{"formula": "Fe2Co3Ga", "sg": "P4/mmm", "case": "-3% biaxial strain in the (100) plane", "xc": "PET-OMat-S (machine-learned potential)", "E_strain [meV per atom]": 11.71, "average in-plane stress (σ_xx + σ_yy)/2 (tensile > 0) [GPa]": -5.050}
{"formula": "Al7Cd", "sg": "P4/mmm", "xc": "r2SCAN", "B_0 [GPa]": 83}
{"formula": "Ga2AlNAs2", "sg": "Cm", "xc": "PET-OMat-S (machine-learned potential)", "formation energy [eV per atom]": -0.35}
{"formula": "ordered Zr0.25Hf0.25Ti0.5O2", "sg": "P-1", "xc": "SevenNet-0 (machine-learned potential)", "mean atomic volume [Å³/atom]": 11.8}
{"formula": "SnOS", "sg": "P213", "xc": "PBE", "formation energy [eV per atom]": -0.76}
{"formula": "ordered ZnSe0.5S0.5", "sg": "P3m1", "case": "+1% uniaxial strain along [11-20]", "xc": "PET-OMat-S (machine-learned potential)", "E_strain [meV per atom]": 0.558, "uniaxial stress (+ tensile, − compressive) [GPa]": 0.802}
{"formula": "ZnCaO2", "sg": "R-3m", "xc": "rigid-ion Morse (force field)", "elastic stiffness coefficient c44 [GPa]": 88.47, "Voigt-Reuss-Hill Poisson ratio ν_VRH": 0.301, "polycrystalline longitudinal sound velocity [km/s]": 6.716, "S-wave velocity of the polycrystalline material [km/s]": 3.586, "Debye temperature from elastic wave velocities [K]": 532.2}
{"formula": "Sn3Pb4Te7", "sg": "C2/m", "xc": "HSE06@PBE", "computed band gap [eV]": 0.65}
{"formula": "NiCoSi2", "sg": "Pmm2", "xc": "PBEsol", "mean density of states in a window of roughly ±0.2 eV centred on E_F [states/eV per atom]": 0.410, "mean magnitude of the group velocity on the Fermi surface [10⁵ m/s]": 3.640, "spin polarization P close to the Fermi level [%]": -24.40, "maximum local spin moment [μ_B]": 0.284}
{"formula": "VCo6Ge3Si3", "sg": "P6mm", "xc": "rSCAN", "net spin moment [μB/atom]": 0.16}
{"formula": "ordered Li0.5Na0.5O", "sg": "P4/mmm", "xc": "PBE", "remark": "doubtful: the cell is unstable against strain in DFT", "elastic stiffness coefficient c11 [GPa]": 59.49, "elastic stiffness coefficient c12 [GPa]": 76.97, "elastic stiffness coefficient c13 [GPa]": 21.73, "elastic stiffness coefficient c33 [GPa]": 117.7, "elastic stiffness coefficient c44 [GPa]": -9.33}
{"formula": "Ni5PtFeMn", "sg": "P4/mmm", "xc": "optB88-vdW", "mean density of states in a window of roughly ±0.2 eV centred on E_F [states/eV per atom]": 0.767, "spin polarization P close to the Fermi level [%]": -34.31, "maximum local spin moment [μ_B]": 3.164}